Computed values

Within HSE06, RbLiWBr6 (C2/c) is found to have a theoretical Eg of 1.27 eV.